Calculated properties

rev-vdW-DF2 gives TaH3(cyclo[CCHCHCHCH])Cp adsorbed on Si-terminated TaSi2(10-12) a shortest adsorbate-to-substrate Ta–Si bond distance of 2.70 Å, a shortest bond between an Ta atom of the adsorbate and an Ta atom of the surface of 3.27 Å, a shortest adsorbate-to-substrate C–Si bond distance of 1.86 Å, a shortest adsorbate-to-substrate C–Ta bond distance of 2.51 Å, a shortest adsorbate-to-substrate H–Si bond distance of 1.69 Å and a shortest adsorbate-to-substrate H–Ta bond distance of 1.89 Å.